First-principles data

r²SCAN gives BaTa2O6 in P6_3/mcm a bulk elastic modulus of 97 GPa.